DFT results

* spinel CuIn5S8(100), terminated by half a plane of Cu over 2 S, from the bulk band edges: HSE06 E_vac − E_VBM 6.2 eV
* Zn4BeS5(001) (I-4m2, no. 119), terminated by half a plane of Be over S: r2SCAN γ_surf 0.8 J/m²
* monoclinic zirconium oxide (P21/c, no. 14), point defect V(O), crystallographic site 4e, x/a = 0.43, y/b = 0.17, z/c = 0.66: r2SCAN with HSE06 band edges (remark: further charges may be stable) charge-state transition level (+2/+1) referenced to the VBM 3.55 eV, charge-state transition level (+2/+1) under the CBM 1.66 eV, charge-state transition level (+1/0) referenced to the VBM 4.09 eV, charge-state transition level (+1/0) under the CBM 1.12 eV
* m-hafnium dioxide, Li(i)-Zr(Hf): PBE0 (remark: some electrons of Zr_Hf–Li_i(0) may be the host's own) charge-state transition level (+1/0) referenced to the VBM 5.55 eV
* GaAl(BO3)2(01-12) (R-3, no. 148), terminated by half a plane of O over half a plane of B2O2, half a plane of O and GaAl: r2SCAN change in distance of the outermost O atoms from the slab midplane on relaxation -1.82 Å
* ZrMnIr(101) (Imma, no. 74), terminated by half a plane of Zr over Mn and, on the other side, terminated by half a plane of Zr over MnIr2: r2SCAN averaged surface energy E_surf 2.30 J/m², average of the principal surface stresses (mean of both faces, tension positive) 0.7 N/m
* Mg3WN4 (Pmn21, no. 31), point defect O(N), position 2a, x/a = 0, y/b = 0.14, z/c = 0.6: HSE06 charge-state transition level (+1/0) referenced to the VBM 3.74 eV, charge-state transition level (+1/0) under the CBM 1.09 eV, charge-state transition level (0/−1) referenced to the VBM 3.80 eV, charge-state transition level (0/−1) under the CBM 1.03 eV
* Na2Cu2Si4O11(01-1) (P-1, no. 2), terminated by Cu over NaO, from the bulk band edges: r2SCAN E_vac − E_VBM 5.9 eV
* AgRh2F12 (P-1, no. 2): r2SCAN+rVV10 area-normalized exfoliation energy 16.5 meV Å⁻², E_exf per atom 27 meV per atom, depth of the monolayer valence band maximum below the vacuum level 8.89 eV, electron affinity of the monolayer 8.81 eV
* Cu2CdSnSe2S2 (C2, no. 5), point defect Al(Sn), growth conditions giving the lowest defect formation energy: r2SCAN with HSE06 band edges E_form at the VBM (q = 0) 1.02 eV, E_form at the VBM (q = -1) 1.07 eV
* SrCa(O2)2(100) (C2, no. 5), terminated by half a plane of O over O, from the bulk band edges: r2SCAN E_vac − E_VBM 5.9 eV
* Mg2Al2Se5 (P-3m1, no. 164), point defect F(Se), 2d site at (1/3, 2/3, 0.81): r2SCAN+rVV10 with HSE06 band edges no. of unpaired electrons for defect charge +1 0.00, no. of unpaired electrons for defect charge 0 1, no. of unpaired electrons for defect charge -1 0.00
* Mg2Ti3O8 (P63mc, no. 186), point defect O(i), growth conditions giving the lowest defect formation energy: r2SCAN with HSE06 band edges E_form (E_F at midgap) 2.76 eV
* Hf2Si0.25Ga0.75 (I4/mcm, no. 140), disordered solid solution: r2SCAN mixing enthalpy ΔH_mix -0.3 meV per atom, mixing enthalpy interaction parameter -0.005 eV per shared site, density ρ 11.92 g/cm^3, relative excess volume V^E/V_Vegard 0.1 %
* Zn3Se2S (Cc, no. 9), point defect S(Se), Wyckoff 4a (0.38, 0.25, 0.63), at the chemical potential limit that most favors the defect: r2SCAN with HSE06 band edges E_form (E_F at midgap) 0.06 eV
* Li5TaO5 (C2/m, no. 12): r2SCAN distance between the nearest lithium and oxygen atoms 1.93 Å, distance between the nearest tantalum and oxygen atoms 1.98 Å
* low carnegieite (NaAlSiO4), point defect V(O), position 4a, x/a = 0.24, y/b = 0.35, z/c = 0.4: r2SCAN with HSE06 band edges (remark: further charges may be stable) charge-state transition level (+2/0) referenced to the VBM 2.64 eV, charge-state transition level (+2/0) under the CBM 3.88 eV
* Li3Ga2(0001) (R-3m, no. 166), terminated by Li over Li and Ga: r2SCAN work function 2.9 eV
* NbHSe2 (R3m, no. 160): r2SCAN+rVV10 area-normalized exfoliation energy 21.7 meV Å⁻², E_exf per atom 55 meV per atom, depth of the monolayer valence band maximum below the vacuum level 6.47 eV, electron affinity of the monolayer 4.00 eV
* copper metagermanate(10-11) (R-3, no. 148), terminated by Cu over 2 O, from the bulk band edges: r2SCAN E_vac − E_VBM 6.6 eV
* CaZn7O8(11-20) (P3m1, no. 156), terminated by half a plane of Zn4O2 over O, from the bulk band edges: HSE06 E_vac − E_VBM 6.4 eV
* AuSbO4 (Cmmm, no. 65): r2SCAN+rVV10 electron affinity of the monolayer 6.48 eV, monolayer thickness between outermost atomic centers 2.56 Å, bulk interlayer spacing 4.10 Å, min. interlayer contact length 2.82 Å
* pentatungsten trisilicide (I4/mcm, no. 140), dilute limit of Ge doping: r2SCAN (remark: it replaces Si) enthalpy of solution at saturation 0.52 eV, ΔV on adding the solute 2.0 Å³ per solute atom
* cuprous nitride (Pm-3m, no. 221), point defect V(Cu), reservoirs: phases into which the host would decompose: r2SCAN with HSE06 band edges E_form (E_F at midgap) 0.88 eV
* half-Heusler ZrRhSb, point defect V(Sb): r2SCAN with HSE06 band edges charge-state transition level (−2/−3) referenced to the VBM 1.31 eV, charge-state transition level (−2/−3) under the CBM 0.23 eV
* BaSc2Bi2S (P4/mmm), (100) surface, ending in half a plane of ScBi2 over BaScS: r2SCAN+rVV10 work function 4.0 eV
* scheelite-type lutetium vanadate, point defect H(i): HSE06 charge-state transition level (+1/0) referenced to the VBM 2.57 eV, charge-state transition level (+1/0) under the CBM 1.61 eV
* C4H14Br4N2Pb(-111) (P-1, no. 2), terminated by Br over HBr: r2SCAN+rVV10 change in distance of the outermost Br atoms from the slab midplane on relaxation -0.38 Å
* Ca2PdPtSn4(010) (Amm2, no. 38), terminated by Ca2PdPtSn4 over Ca2PdPtSn4: r2SCAN γ_surf 0.9 J/m²
* BaMg(CO3)2 (R-3c), V on Mg's site: HSE06 charge-state transition level (−1/−3) referenced to the VBM 6.24 eV, charge-state transition level (−1/−3) under the CBM 0.03 eV
* Sr4BiO6 (R-3c), (01-12) surface, ending in half a plane of Bi over O: r2SCAN change in distance of the outermost Bi atoms from the slab midplane on relaxation 0.12 Å
* cobalt(II) pyrovanadate (P21/c, no. 14), one cobalt and one vanadium atom with their lattice sites swapped, charge: 0: r2SCAN+U formation energy of a close antisite pair 1.98 eV